DFT-r2SCAN predicts that V_Si near the interface of SiO2 on strain-relaxed Si0.25Ge0.75(001) (8.0 Å into the Si0.25Ge0.75 from interface 1, at a site bonded to 3 Ge + 1 Si) (remark: one site in one model; one charge is only metastable; includes a wider rearrangement of the stack; not converged with the cell's size; the same calculation in HSE06 missed its lab check) has a Fermi level position above the Si0.25Ge0.75 VBM where the stable charge state changes between -2 and -3 of 0.63 eV and a Fermi level position above the Si0.25Ge0.75 VBM where the stable charge state changes between -3 and -4 of 0.94 eV.